Simulation summary

trigonal Mg2SrS3 (space group P-3m1) by LDA => CBM effective mass 0.44 m0
Hf2SnS2Se4 (space group P3m1), +2% uniaxial strain along [11-20], other dimensions held by r2SCAN+D3(BJ) (remark: without LO-TO splitting) => ω_max(Γ) 324 1/cm
tetragonal Li2SrSiO4 (lithium strontium orthosilicate) (space group I-42m) by GGA-PBEsol => calculated direct band gap 5.642 eV
orthorhombic V3Cr (space group Immm) by MACE-MPA-0 (machine-learned potential) (remark: without LO-TO splitting) => ω_max(Γ) 303 1/cm
orthorhombic Be4SO3 (space group Amm2) by r²SCAN (remark: without LO-TO splitting) => ω_max(Γ) 912 1/cm
tetragonal LaTi2SnC (space group P4/mmm) by PET-OMat-S (machine-learned potential) => ΔHf -0.29 eV per atom
orthorhombic VRu3 (space group Pmm2) by GGA-PBEsol (remark: without LO-TO splitting) => ω_max(Γ) 233 1/cm
tetragonal Ga2S2Te (space group I41md), -1.5% uniaxial strain along [100] by PET-OMAD-S (machine-learned potential) => energy difference ΔE with respect to the unstrained lattice 1.161 meV per atom, σ_uniaxial (tensile > 0) -1.016 GPa